First-principles data

We ran HSE06 ΔSCF on a Si atom (bonded to 1 H at 1.48 Å and 3 Si at 2.31 to 2.34 Å; bonded to the added H; 5.4 Å into the Si from the interface) at a Si vacancy with added 2 H (charge -1; spin moment 1 μB; 4.3 Å into the Si from the interface) in a stack of (001)Si/Si$_3$N$_4$ structure (remark: atoms' shifts narrowly missed their lab check; one small model of the interface; the mean of any spin-split line; the frozen core made Si's shifts 12% too large in test molecules) and found that its Si 2p CLS vs. the average BE inside defect-free Si is -0.45 eV. When the gas-phase dissociation HfBr(NMe2)3 → HfBr(NMe2)2 + NMe2 is calculated with ωB97M-V//ωB97X-D3(BJ) (remark: not checked against measurements), the bond dissociation energy at 0 K is 4.25 eV. When Al incorporated on the Ga sublattice (Al$_{\mathrm{Ga}}$) in ZnInGaO$_4$ (indium gallium zinc oxide) (R3m, No. 160) (ordered model, neutral, averaged over directions) is calculated with PBEsol (partly with r²SCAN force constants) + T-matrix and Boltzmann transport (remark: the same calculation in r2SCAN missed its lab check; the real, disordered material conducts heat much less well), the lattice contribution to the thermal conductivity at 300 K with 1 × 10¹⁷ defects per cm³ is 23.2 W/(m K), the lattice thermal conductivity (LTC) with 1 × 10^18 defects/cm^3 at T = 300 K is 23.2 W/(m K), the lattice thermal conductivity (LTC) with 1 × 10^19 defects/cm^3 at T = 300 K is 23.1 W/(m K), the κ$_L$ at 300 K with 1 × 10²⁰ defects/cm³ is 22.6 W/(m K) and the lattice thermal conductivity κ$_L$ (300 K, 1e21 defects/cm³) is 19.3 W/(m K). When the reaction Hf(NMe2)4 → C8H23HfN4* + H* (by C-H scission, on the surface's metal atoms; Hf(NMe2)4 = tetrakis(dimethylamido)hafnium) at a full inhibitor layer of aniline (bound by aniline → C6H6N* + ½ H2; 4.5 per nm²) on clean TiN(100) surface (1.78 nm² cell, gas at 10 Pa) is calculated with transition-state theory on r²SCAN+rVV10 (remark: not checked against measurements; from a constrained structure, not a true saddle; its electronic state is in doubt; the final products' energy is unknown; with estimated vibrations), the base-10 logarithm of the per-site net rate in s⁻¹ at 150 °C, assuming no competing reactions is -40.0, the base-10 logarithm of the per-site net rate in s⁻¹ at 250 °C, assuming no competing reactions is -33.8 and the base-10 logarithm of the per-site net rate in s⁻¹ at 350 °C, assuming no competing reactions is -29.5. When the gas-phase dissociation B(OMe)2 → B(OMe) + OCH3 is calculated with CCSD(T)//ωB97X-D3(BJ) (remark: not checked against measurements), the bond dissociation energy at 0 K is 3.56 eV. We ran ωB97M-V/SMD//B3LYP-D4 with 12 explicit outer waters on the ionization of the monoanion [PdCl$_3$(H$_2$O)]⁻ to the dianion [PdCl$_3$(OH)]²⁻ and H⁺ in aqueous media (remark: this method missed its lab check; the method's mean absolute error on like measurements is 1.6 log units) and found that its ionisation constant pKa at 25 °C is 9.1 and its standard Gibbs free energy of reaction at 25 °C is 51.8 kJ mol⁻¹. When CH$_3$N(ads) → CH$_2$N(ads) + H(ads) on Ni-terminated δ-Ni$_2$Si(100) (axes b < a < c) is calculated with RPBE//rev-vdW-DF2 (remark: not checked against measurements), the reaction energy with each species adsorbed separately is 0.28 eV. When the reaction [C4H10O3P]* + Ru(tmm)(CO)3 → [C4H10O3P]Ru(tmm)(CO)2* + CO (Ru(tmm)(CO)3 = tricarbonyl(trimethylenemethane)ruthenium) at a full inhibitor layer of butylphosphonic acid (bound by BuPO3H2 + OH* → PC4H10O3* + H2O; 5.4 per nm²) on amorphous Al$_2$O$_3$ surface bearing 7.2 OH groups per nm² (1.11 nm² cell, gas at 10 Pa) is calculated with transition-state theory on optB88-vdW//r²SCAN+rVV10 (remark: not checked against measurements; from a constrained structure, not a true saddle; one patch of a glass that a learned potential made; the final products' energy is unknown; the reference layer relaxed to a lower form; the slab has a lower form; with estimated vibrations), the base-10 logarithm of the per-site net rate in s⁻¹ at 150 °C, assuming no competing reactions is -39.0, the base-10 logarithm of the per-site net rate in s⁻¹ at 250 °C, assuming no competing reactions is -31.9 and the base-10 logarithm of the per-site net rate in s⁻¹ at 350 °C, assuming no competing reactions is -27.0.